Calculated properties

Calculations on the reaction CH3* → CH2* + H* on Si-terminated NbSi2(10-12) precovered with 7.8 CH3 per nm² (slab cell with a surface area of 1.53 nm²) with harmonic transition-state theory on r2SCAN+rVV10//rev-vdW-DF2 (remark: the same calculation in rev-vdW-DF2 missed its lab check on clean surfaces' barriers; the surface itself rearranges; an adsorbed state may be short-lived; the layer rearranges into a higher form than its reference, and a lower one may exist; may include a further rebuilding of the surface) yield a log10 of the backward rate constant in s⁻¹ (300 °C, per site at unit coverages) of 5.5. Calculations on the surface reaction SiH2I2(ads) → SiH2I(ads) + I(ads) on Ni/Si-terminated NiSi(111) initially covered with CO at 8.6 per nm² (slab cell with a surface area of 1.16 nm²) with harmonic transition-state theory on optB88-vdW//rev-vdW-DF2 (remark: the same calculation in rev-vdW-DF2 missed its lab check on clean surfaces' barriers; the surface itself rearranges; it may split as it lands; the layer rearranges into a higher form than its reference, and a lower one may exist) yield a log10 of the forward rate constant in s⁻¹ (200 °C) of -9.7, a log10 of the forward rate constant in s⁻¹ (300 °C) of -5.9 and a log10 of the forward rate constant in s⁻¹ (400 °C) of -3.2.